4H-BaCrO$_3$ (space group No. 194) by DFT (PBEsol) (remark: not the ground state) -> N(E) within ~0.4 eV of E$_F$ 0.441 states/eV per atom, electron spin polarization in an energy window around E$_F$ 88.67 %, highest spin magnetic moment among all atomic sites 1.677 μB